Computed values

MoTe4Br [P-1] by r2SCAN+rVV10 → calculated 1L band gap 1.26 eV, calculated lowest single-layer direct bandgap 1.33 eV, calculated single-layer band gap including spin-orbit interaction 1.20 eV